First-principles data

orthorhombic Ca2BiO6As (Cmc21) by DFT (r2SCAN) -> density 5.20 g/cm3, formation energy with respect to competing phases -28 meV per atom, cohesive energy 4.92 eV/atom
Ba3Al3N5 (P-1) by a calculation of effective masses (r²SCAN on HSE06's structure, without spin-orbit coupling) -> electron density-of-states effective mass 1.74 m_0, m*_DOS,h 3.29 m_0, avg. m_h* 1.78 m_0, minimum interband spacing to the next-higher band over near-edge electron states 0.37 eV, electron effective mass in the lightest direction 0.71 m_0, maximum directional electron effective mass 3.83 m_0
tetragonal Al3Mn (I4/mmm) by DFT (r2SCAN) -> maximum magnetic moment on an individual atom 2.91 μB, magnetization 0.00 T, magnitude of the spin polarisation of the Fermi-level density of states 0.00 %, FM stabilisation energy against the most favourable competing order -41 meV per magnetic atom
α-AlAgO2 by hybrid DFT (HSE06) -> magnetic moment per atom 0.00 μ_B/atom
tetragonal In7Pt2Sc (I4/mmm), (102)-oriented surface by DFT (r2SCAN) -> surface energy γ 0.90 J/m^2
monoclinic HAs3O6 (P21/c) by hybrid DFT (HSE06) -> magnetic moment per atom 0.00 μ_B/atom
orthorhombic AuTa5 (Cmmm), Ru in dilute solid solution by DFT (r2SCAN) -> solution enthalpy ΔH_sol of ruthenium -1.38 eV, E_sol(Ru) at the solubility limit -0.10 eV, change in crystal volume on incorporating a single ruthenium impurity -3.5 Å3
skutterudite Pt4BaGe12 by r²SCAN+rVV10 -> incompressibility 114 GPa